Compound  Symmetry  Theory  Result
Bi1 O1 Ti2  Cmmm  r2SCAN, for its lowest face  γ_s 0.20 J m⁻²; work function Φ 4.68 eV
La7 N14 Na1 Zr6(3-1-24) surface  R-3  r2SCAN meta-GGA  E_surf 0.83 J m⁻²
Hf1 N8 W4  P2/m  r2SCAN meta-GGA  heat of formation -0.76 eV/atom
B4 K1 P5  P2221  r2SCAN meta-GGA  theoretical energy band gap 1.23 eV